Simulation summary

bulk diffusion of oxygen in bcc molybdenum | r2SCAN meta-GGA (remark: this method missed its lab check; the path in the bulk is nearly flat, and its top is unsure) | activation enthalpy of diffusion, including any defect formation enthalpy 0.02 eV